Computed values

compound & system & method & remark & result \\
\hline
thermal NiCp(NO)/H₂O₂ ALD of Ni on Ni(111) & doses: 10 Pa for 2 s then 100 Pa for 10 s, with 5 s purges & a mean-field microkinetic model on r2SCAN+rVV10//rev-vdW-DF2 (worse than guessing on published processes) & this model missed its lab check; the model has no sink for the precursor's carbon, so any that stays limits growth; self-limited growth & net Ni growth per cycle (400 °C) 4.4 atoms/nm² \\
NiSi thermal ALD with alternating Ni(CH₂CHCH₂)₂ and SiH₂I₂ pulses, Ni(CH₂CHCH₂)₂ first, on NiSi(111) with mixed Ni–Si termination & doses: 10 Pa for 2 s then 100 Pa for 10 s, with 5 s purges & a mean-field microkinetic model on RPBE//rev-vdW-DF2 (worse than guessing on published processes) & this model missed its lab check; growth from the precursor alone may be false; the model has no sink for the precursor's carbon, so any that stays limits growth; some by-products' volatility is assumed; no growth of NiSi, with solid C favoured; that may be false, as this functional puts deposition too far uphill & net Ni growth per cycle (300 °C) 0.026 atoms/nm²; net Si growth per cycle (300 °C) 0.024 atoms/nm² \\
NiSi₂ growth by thermal ALD on silicon-terminated NiSi₂(111) from nickel N,N'-dimethylacetamidinate, Ni(Me-amd)2, then SiCl₄ and finally H₂ & doses: 10 Pa for 2 s then 100 Pa for 10 s then 100 Pa for 10 s, with 5 s purges, Me-amd: N,N'-dimethylacetamidinate & a mean-field microkinetic model on r2SCAN+rVV10//rev-vdW-DF2 (worse than guessing on published processes) & this model missed its lab check; growth from the precursor alone may be false; the precursor already loosens a ligand as it lands; the model has no sink for the precursor's carbon, so any that stays limits growth; saturation is unsure, as dense layers rebuild the surface; no growth of NiSi2, with solid C favoured; that may be false, as this functional puts deposition too far uphill & net Ni growth per cycle (300 °C) 0.015 atoms/nm²; net Si growth per cycle (300 °C) 0.00 atoms/nm² \\